Within PBEsol on HSE06 geometries, the Y-O pair (Y_Al–O_i) in alpha-Al2O3 in R-3c (charge +1, spin 1/2, about C1 symmetry, nucleus: Al with 6 O at 1.77 to 1.96 Å, 1.79 Å from the atom with the most spin) is found to have a quadrupole coupling eQVzz/h of ²⁷Al of -10.1 MHz and a net spin on the atom (in its Voronoi cell) of -0.002 electrons.
Within PBEsol on HSE06 geometries, a Ti atom occupying an Al lattice site (Ti_Al) in wurtzite AlN in P6_3mc (charge 0, spin 1/2, about Cs symmetry, nucleus: Al with 4 N at 1.88 to 1.90 Å, 3.16 Å from the atom with the most spin, mean of 2 alike) is found to have a quadrupole coupling eQVzz/h of ²⁷Al of 2.09 MHz and a net spin on the atom (in its Voronoi cell) of 0.011 electrons.